Simulation summary

InTlNa$_2$S$_4$ (P2/m, #10) was studied in LAK, where its calculated max. energy gap near E$_F$ equals 1.231 eV and its calculated occupied-unoccupied gap equals 1.231 eV.

The neutral arsenic vacancy (site 2 of 2) in Cd$_5$Rb$_2$As$_4$ (Cmcm, #63) (supercell of 44 atoms) was studied in HSE06, where its calculated max. energy gap near E$_F$ equals 0.421 eV and its calculated occupied-unoccupied gap equals 0.000 eV.

Within vdW-DF3-opt1, PdLi$_2$Br$_6$ (P-31m, #162) is found to have a calculated max. energy gap near E$_F$ of 1.027 eV and a calculated occupied-unoccupied gap of 1.027 eV.

K$_2$Te$_5$ (C2/m, #12) was studied in HSE06, where its calculated max. energy gap near E$_F$ equals 0.810 eV and its calculated occupied-unoccupied gap equals 0.810 eV.